Calculated properties

Compound & Symmetry & Method & Result \\
\hline
BeSiN2 & Pca21 & DFT (r2SCAN) & magnetic moment 0.00 μB per atom \\
K$_{7}$Ga$_{9}$S$_{16}$ & #2 & r2SCAN+rVV10 & V/N 24.4 A^3/atom \\
SrThRh$_{2}$ & #59 & DFT (r2SCAN) & density ρ 8.80 g/cm3; energy of cohesion 5.31 eV atom⁻¹; D(E$_{F}$) 0.372 per eV per atom \\
Ta$_{3}$SiN(131) surface & #63 & DFT (r2SCAN) & surface energy per unit area 2.04 J/m^2 \\